Y4Se3O4 (Amm2), fixed La4Se3O4 cell
functional: PBEsol0
remark: doubtful: the k-mesh, or the interpolation on it, may be too coarse
computed band gap: 2.60 eV

Cs2ThSnS4 (P2/m)
functional: DSH
computed band gap: 2.28 eV

Sn4GeTe5 (I4)
functional: DD-RSH-CAM
computed band gap: 0.54 eV

wurtzite mercury selenide (P63mc)
functional: HSE
computed band gap: 0.00 eV
measured: HgSe (F-43m): band gap 0.0 eV (zero-gap material)

Al2GaBAs4 (Pmm2)
functional: HSE
computed band gap: 1.34 eV

Y6Hg2AlIn3 (I4mm)
functional: HISS
computed band gap: 0.00 eV

iodine trichloride (ICl3) (P-1)
functional: HISS
computed band gap: 3.44 eV

Ga3AlSb2P2 (Cmm2)
functional: HISS
computed band gap: 1.22 eV

IrAg3 (Cmmm), on the lattice of IrRh3
functional: HSE
computed band gap: 0.00 eV

WRu3 (P4/mmm)
functional: HSE
computed band gap: 0.00 eV

SrRuTeO6 (P312), -1.6% uniaxial deformation along [0001]
functional: HSEsol
computed band gap: 1.78 eV

MgSc2O4 (R3m), fixed MgGa2O4 cell
functional: LDA
computed band gap: 4.01 eV

WPt2 (I4/mmm)
functional: HISS+SOC
computed band gap: 0.00 eV

LiCo2GaSe4 (I-42m)
functional: HSE
computed band gap: 3.21 eV

La2AlPb (Amm2)
functional: HSE
computed band gap: 0.00 eV

Na2InRhCl6 (R3), fixed Na2LiRhCl6 cell
functional: DD-r2SCANH
computed band gap: 4.22 eV

nickel(II) oxide (NiO) (Cmcm)
functional: HSEsol
computed band gap: 3.16 eV
measured: NiO (rock-salt, Fm-3m): band gap 4.0 eV (approximate, gap for the d states)

K5Li3O4 (P-43m)
functional: HSE
computed band gap: 3.41 eV

CdMnS2 (Pmm2)
functional: HSE
remark: not the ground state
computed band gap: 1.87 eV
measured: Mn0.5Cd0.5S (alloy): optical gap 2.24 eV (powder, direct-gap plot, (αhν)^2, diffuse reflectance Tauc plot)

ZnAl3 (Cmmm)
functional: HSE
computed band gap: 0.00 eV

lead metasilicate (PbSiO3) (Pm-3m), -4.5% biaxial strain parallel to (001), zero out-of-plane strain
functional: GGA-PBEsol
computed band gap: 2.26 eV

HfTa4Mo (P-1)
functional: HSE
computed band gap: 0.00 eV

dipotassium ditelluride (KTe) (Pbam), fixed RbTe cell
functional: SG4
computed band gap: 0.72 eV

CsK2RbAu2P2 (Pm), -1% biaxial strain in the (001) plane
functional: HSE
computed band gap: 1.48 eV